Calculations on an M-phase (P21/c) HfO2 (111) film with 5 layers of metal ions and vacuum on both sides (after adsorption of 1 HCl per 49 Å² on each of the two surfaces) with r2SCAN+rVV10 (remark: not checked against measurements) yield a surface stress along the cell's 7.26 Å edge (positive if tensile) of 4.30 N/m, a surface stress perpendicular to the cell's 7.26 Å edge (positive if tensile) of 0.96 N/m and a magnitude of the shear surface stress along the cell's 7.26 Å edge of 1.07 N/m.